Calculated properties

ClCs3F5Rh (Cm) by HSE06 -> mean distance from the Cs site to its first shell of neighbours 2.996 Å